- Zn₃Hg₃Se₂S₄ (Cm, monoclinic): Stillinger-Weber (force field) lowest q = 0 optical phonon frequency ν_opt (minus sign if imaginary) 57.51 cm^-1
- GeSi₅C₅Sn (P3m1, trigonal): r²SCAN lowest q = 0 optical phonon frequency ν_opt (minus sign if imaginary) 77.55 cm^-1
- LaAuInGa2 (Imm2): PET-OMAD-S (machine-learned potential) lowest q = 0 optical phonon frequency ν_opt (minus sign if imaginary) 38.90 cm^-1
- AlNbO4 (F-43m), on the lattice of GaNbO4: r²SCAN lowest q = 0 optical phonon frequency ν_opt (minus sign if imaginary) 141.9 cm^-1
- CdZn₄Se₄Te (R3m, rhombohedral), +0.8% equibiaxial strain in (112̄0): PBEsol lowest q = 0 optical phonon frequency ν_opt (minus sign if imaginary) 25.36 cm^-1
- YRhC₂ (Amm2, orthorhombic), ε_[010] = +1%, uniaxial: r²SCAN lowest q = 0 optical phonon frequency ν_opt (minus sign if imaginary) 151.7 cm^-1
- GeO₂ (Pna2₁, orthorhombic): PET-MAD-S 1.6 (machine-learned potential) lowest q = 0 optical phonon frequency ν_opt (minus sign if imaginary) 89.49 cm^-1
- CoPdSn₄ (P4/mmm, tetragonal): r²SCAN lowest q = 0 optical phonon frequency ν_opt (minus sign if imaginary) 76.73 cm^-1